compound; space group; system; functional; result
scandium silicide Sc4Si; Fm-3m; -; r2SCAN; "ρ 3.09 g/cm^3; formation energy with respect to competing phases 101 meV/atom; cohesive energy Ec 4.49 eV per atom; N(EF) 0.92 per eV per atom"
lithium nickel copper nitride Li6Ni2CuN3; P-3m1; double counting: fixed, bands: r2scan, kelvin: 600; r2SCAN+DMFT at 600 K with a fixed double counting, paramagnetic; "paramagnetic DMFT band gap 0.0 eV; DMFT long-time local moment along one axis in the paramagnetic state, maximum over sites 0.42 μB; largest single-axis instantaneous local moment from dynamical mean-field theory 1.07 μB"
AuRe3Se4; P-1; (101) surface; r2SCAN+rVV10; surface energy γ 0.5 J/m2
GeNb2O7; C2/c; -; r2SCAN+rVV10; calculated VBM–CBM gap 2.9 eV
nickel manganese titanium nitride NiMnTi2N4; Pmm2; -; r2SCAN; "ρ 5.13 g/cm^3; formation energy with respect to competing phases 117 meV/atom; cohesive energy Ec 5.58 eV per atom; N(EF) 0.30 per eV per atom"
CuIr2O5; C2/c; -; r2SCAN; formation energy from the elements -0.7 eV per atom
BeAlZrBO6; P-1; -; r2SCAN; "ρ 4.56 g/cm^3; formation energy with respect to competing phases 15 meV/atom; cohesive energy Ec 6.82 eV per atom"
tantalum nickel tungsten telluride Ta3Ni4WTe4; P2/m; -; r2SCAN+rVV10; total magnetic moment per atom 0.0 μ_B/atom